DFT results

We ran PBEsol on SnSi7 (space group I-42m) (at 4 GPa) and found that its minimum optical phonon frequency ω_min at the Γ point (imaginary modes negative) is 89.79 cm-1, its average κL at 300 K is 31.48 W/m-K, its κL (⊥ c, 300 K) is 33.66 W/m-K, its c-axis κ_lat at 300 K is 27.12 W/m-K and its isotropic average of the lattice thermal conductivity tensor at 300 K in the absence of isotopic disorder is 33.68 W/m-K. We ran rigid-ion Morse (force field) on rhombohedral calcium metastannate (CaSnO3) (space group No. 148) and found that its minimum optical phonon frequency ω_min at the Γ point (imaginary modes negative) is 175.2 cm-1. We ran MACE-MPA-0 (machine-learned potential) on tetragonal TiAu2 (space group No. 139) (+2.4% (100) biaxial strain) and found that its minimum optical phonon frequency ω_min at the Γ point (imaginary modes negative) is 99.79 cm-1. When trigonal La2Rh (space group No. 164) is calculated with r2SCAN, the minimum optical phonon frequency ω_min at the Γ point (imaginary modes negative) is 64.55 cm-1, the basal-plane ρe-ph at 300 K is 68.47 μΩ cm, the c-axis ρe-ph at 300 K is 73.64 μΩ cm, the EPC constant λ is 1.019 and the mean free path le of conduction electrons at 300 K is 2.728 nm.